the Σ9 (221)[1-10] symmetric tilt GB in fcc Ag with substitutional Ga (areal density of 1 Ga per 0.51 nm² of interface, extension normal to the interface at 0 K, in-plane cell vectors frozen, 80-site bicrystal, minimum width 5.8 Å, interfaces 14 Å apart, strain relative to the Ga-free bicrystal length, tensile stress positive) was studied in PBEsol (remark: a rearranged structure's, as it has already given way in part), where its normal component of stress at 12% extension equals 8.3 GPa, its normal component of stress at 15% extension equals 8.8 GPa and its normal component of stress at 15.75% extension equals 9.1 GPa. the Σ99 (771)[1-10] symmetric tilt grain boundary in fcc Cu (loading along the GB normal at 0 K, no Poisson relaxation, 66-site bicrystal cell, narrowest dimension 2.5 Å, GB separation 12 Å, cutoff 450 eV, strain from clean bicrystal length L_0, σ > 0 in tension) was studied in RPBE (remark: a lower structure of the boundary exists; a rearranged structure's, as it has already given way in part), where its normal component of stress at 9% extension equals 6.6 GPa, its normal component of stress at 12% extension equals 9.8 GPa, its normal component of stress at 15% extension equals 12.7 GPa, its normal component of stress at 18% extension equals 14.9 GPa, its normal component of stress at 19.5% extension equals 15.7 GPa and its normal component of stress at 20.25% extension equals 16.0 GPa. a Σ9 (221)/[1-10] symmetric tilt grain boundary in face-centred cubic Au (loading along the GB normal at 0 K, no Poisson relaxation, 76-site bicrystal cell, narrowest dimension 5.8 Å, GB separation 13 Å, cutoff 450 eV, strain from clean bicrystal length L_0, σ > 0 in tension) was studied in PBEsol, where its normal component of stress at 0% extension equals 0.4 GPa, its normal component of stress at 3% extension equals 5.2 GPa, its normal component of stress at 6% extension equals 8.5 GPa, its normal component of stress at 9% extension equals 10.5 GPa, its normal component of stress at 12% extension equals 11.9 GPa and its normal component of stress at 15% extension equals 13.2 GPa.